Calculated properties

formula  system  theory  mean length of the In atom's bonds to the host (in the second atomic layer) [Å]  mean length of the In atom's bonds to the host (in the third atomic layer (between the dimer rows)) [Å]  mean length of the In atom's bonds to the host (in the fourth atomic layer (between the dimer rows)) [Å]  mean length of the In atom's bonds to the host (in the fourth atomic layer (under a dimer row)) [Å]  mean length of the In atom's bonds to the host (in the sixth atomic layer) [Å]  mean length of the In atom's bonds to the host (in the ninth atomic layer) [Å]
clean P-terminated Si(001)-2×1  neutral In atom on Si's site, 2.36 nm² cell  r2SCAN+rVV10  2.58  2.56  2.55  2.48  2.53  2.53